Computed values

[DFT (r2SCAN)] HgGa2S2Se2 (P1), neutral Hg vacancy, 35-atom cell, from the pure elements: formation energy E_f = 2.34 eV
[DFT-PBEsol] MgZn3S2Te2 (Pm): hole eff. mass (directional harmonic avg.) = 0.292 m0, Hill-averaged shear modulus G_H = 21.72 GPa, polycrystalline Young's modulus (Hill) = 57.61 GPa, Voigt-Reuss-Hill Poisson ratio ν_VRH = 0.326, polycrystalline longitudinal sound velocity = 4.266 km/s, v_t (polycrystal) = 2.167 km/s
[SG4] (100)-oriented orthorhombic As1 Ba1 Bi1 Ca1 Cd1 surface (Cmc21), 4.6 Å film (remark: doubtful: it includes the strain energy of another functional's geometry): specific surface energy = 0.62 J m⁻²
[DFT (r2SCAN)] triclinic Al1 Cu2 In1 S3 Se1 (P1), manganese on the copper site (site 1 of 2), 1 in 8: net spin magnetization integrated over the cell = 4.056 Bohr magnetons, maximum site-projected spin moment = 4.139 Bohr magnetons